First-principles data

revPBE run on ordered MgI0.75Br1.25, two-dimensional structure (remark: doubtful: it includes the strain energy of another functional's geometry) finished: alloy formation energy referenced to the corresponding MgI2 and MgBr2 sheets = 7.838 meV per atom